Calculated properties

Formula, Symmetry, Case, Functional, Ionization potential [eV]
TaReO6, No. 4, (001) slab, r2SCAN meta-GGA, 7.71
ThSiS4, I41/acd, (101) surface, r2SCAN meta-GGA, 6.32
w-boron nitride, -, (10-10) slab, r2SCAN meta-GGA, 6.64